Calculated properties

r2SCAN run on Hf2GeSi3 (C2), (100) surface, 4.4 Å film finished: density of states within about 0.2 eV of the Fermi level = 0.500 states/eV per atom
PBE run on trigonal TiFeS2 (P-3m1, no. 164), (10-10) surface plane, 5.8 Å thick film finished: density of states within about 0.2 eV of the Fermi level = 0.859 states/eV per atom, spin polarisation near the Fermi level = -59.35 %, largest spin moment on one atom = 2.539 μB
PBEsol run on hafnium digermanide, film, in (001) orientation,, roughly 9 Å in thickness, outermost Hf sites occupied by Lu finished: density of states within about 0.2 eV of the Fermi level = 0.468 states/eV per atom
PBE run on NiSb2 (Pnnm), (010) surface, 12.7 Å film finished: density of states within about 0.2 eV of the Fermi level = 0.551 states/eV per atom
r2SCAN run on yttrium monoantimonide, film, in (001) orientation,, approximately 9 Å thick finished: density of states within about 0.2 eV of the Fermi level = 0.072 states/eV per atom
PBE run on rhombohedral iron dichloride (R-3m, no. 166), two-dimensional crystal, thickness 1 layer finished: density of states within about 0.2 eV of the Fermi level = 0.846 states/eV per atom, spin polarisation near the Fermi level = -100 %, largest spin moment on one atom = 3.409 μB
revPBE run on rock-salt HfN (Fm-3m), (001) surface, 4.5 Å film finished: density of states within about 0.2 eV of the Fermi level = 0.473 states/eV per atom
r2SCAN run on ThCr2Si2-type LaNi2As2, (101) surface plane, 11.4 Å thick film finished: density of states within about 0.2 eV of the Fermi level = 0.701 states/eV per atom
r2SCAN+rVV10 run on cubic Al3Ni (Pm-3m, no. 221) finished: density of states within about 0.2 eV of the Fermi level = 0.474 states/eV per atom, mean Fermi velocity = 7.037 10⁵ m/s
PBE run on Ti3CoPd2Ge3 (Amm2) finished: density of states within about 0.2 eV of the Fermi level = 0.774 states/eV per atom, shear modulus (Hill average) = 64.70 GPa, Young's modulus (Hill average) = 170.3 GPa
PBE run on orthorhombic CaAg (Cmcm, no. 63), (100) surface plane, 6.2 Å thick film finished: density of states within about 0.2 eV of the Fermi level = 0.682 states/eV per atom
PBEsol run on rhombohedral dimolybdenum nitride (R-3m, no. 166), (11-20) surface plane, 7.2 Å thick film finished: density of states within about 0.2 eV of the Fermi level = 0.864 states/eV per atom
PBE run on MnP, (100) film, about 8 Å thick finished: density of states within about 0.2 eV of the Fermi level = 0.992 states/eV per atom
PBE+D3(BJ) run on elemental gallium, film, in (010) orientation,, roughly 12 Å in thickness, outermost Ga sites occupied by Hg finished: density of states within about 0.2 eV of the Fermi level = 0.556 states/eV per atom
PBE run on orthorhombic Ga3PBi2 (Imm2, no. 44) finished: density of states within about 0.2 eV of the Fermi level = 0.065 states/eV per atom
r2SCAN run on orthorhombic FePtNi2 (Pmmm, no. 47), (110) surface plane, 4.2 Å thick film finished: density of states within about 0.2 eV of the Fermi level = 0.757 states/eV per atom, spin polarisation near the Fermi level = -52.61 %, largest spin moment on one atom = 3.267 μB
PBEsol run on orthorhombic ordered CrAs0.5Sb0.5 (Pmn21, no. 31), (100) surface plane, 3.6 Å thick film finished: density of states within about 0.2 eV of the Fermi level = 0.535 states/eV per atom, spin polarisation near the Fermi level = 15.68 %, largest spin moment on one atom = 2.743 μB
PBEsol run on palladium, film, in (10-10) orientation,, roughly 9 Å in thickness, outermost Pd sites occupied by Cu finished: density of states within about 0.2 eV of the Fermi level = 0.787 states/eV per atom
optB88-vdW run on C54 titanium digermanide (Fddd, no. 70), (010) surface plane, 10.8 Å thick film finished: density of states within about 0.2 eV of the Fermi level = 0.523 states/eV per atom
PBE run on TiAl2, film, in (010) orientation,, roughly 12 Å in thickness, outermost Al sites occupied by Si finished: density of states within about 0.2 eV of the Fermi level = 0.559 states/eV per atom
r2SCAN+D3(BJ) run on cubic YTh3 (Pm-3m, no. 221), (111) surface plane, 11.5 Å thick film finished: density of states within about 0.2 eV of the Fermi level = 1.214 states/eV per atom
PBE run on rhombohedral Ge3C (R3m, no. 160), (11-20) surface plane, 7.3 Å thick film finished: density of states within about 0.2 eV of the Fermi level = 0.228 states/eV per atom
PBE run on ordered Hf0.5Ti0.5Si, film, in (010) orientation,, ~10 Å thick, indexed on the ordered crystal's axes, outermost Hf replaced by Zr finished: density of states within about 0.2 eV of the Fermi level = 0.640 states/eV per atom, spin polarisation near the Fermi level = -5.75 %, largest spin moment on one atom = 0.150 μB
LDA run on rocksalt titanium(III) nitride (Fm-3m, no. 225), (001) surface plane, 17.0 Å thick film finished: density of states within about 0.2 eV of the Fermi level = 0.429 states/eV per atom
PBE run on MnFeNi2 (Pmmm), (110) surface, 8.3 Å film finished: density of states within about 0.2 eV of the Fermi level = 0.727 states/eV per atom, spin polarisation near the Fermi level = -48.73 %, largest spin moment on one atom = 3.738 μB
WC run on cubic LiMg2Pt (Fm-3m, no. 225), (110) surface plane, 9.0 Å thick film finished: density of states within about 0.2 eV of the Fermi level = 0.423 states/eV per atom
LDA run on CrNbO4 (I-4m2) finished: density of states within about 0.2 eV of the Fermi level = 0.144 states/eV per atom, spin polarisation near the Fermi level = 69.05 %, largest spin moment on one atom = 2.679 μB
LDA run on CdSnAs2 (R-3m), (11-20) surface, 6.0 Å film finished: density of states within about 0.2 eV of the Fermi level = 0.810 states/eV per atom
vdW-DF-cx run on monoclinic PtPdSi2 (P21/m, no. 11), (010) surface plane, 7.1 Å thick film finished: density of states within about 0.2 eV of the Fermi level = 0.357 states/eV per atom
LDA run on orthorhombic ZrMoS4 (Pmmn, no. 59), two-dimensional crystal, thickness 1 layer finished: density of states within about 0.2 eV of the Fermi level = 0.585 states/eV per atom
PBE run on hexagonal titanium monosulphide (P-6m2, no. 187), (11-20) surface plane, 11.2 Å thick film finished: density of states within about 0.2 eV of the Fermi level = 0.810 states/eV per atom
LDA run on 1T-TiSe2 (P-3m1), sheet, 4 layers finished: density of states within about 0.2 eV of the Fermi level = 0.319 states/eV per atom